| Crystal | Symmetry | Theory | Result |
|---|---|---|---|
| C40 TaGe₂ | - | DFT (r2SCAN) | density of states N(E) averaged over approximately EF ± 0.2 eV 0.342 states/eV per atom; Voigt–Reuss–Hill shear modulus 117.6 GPa; Young's modulus (Voigt–Reuss–Hill average) 284.8 GPa; single-crystal elastic constant C11 297.7 GPa; single-crystal elastic constant C12 78.14 GPa; single-crystal elastic constant C13 79.80 GPa |
| rhombohedral LuFe₂O₄ | R3̄m, No. 166 | SOGGA11 | density of states N(E) averaged over approximately EF ± 0.2 eV 0.508 states/eV per atom; spin polarisation in the vicinity of the Fermi level -92.18 %; largest local spin magnetic moment μ_spin 3.850 Bohr magnetons |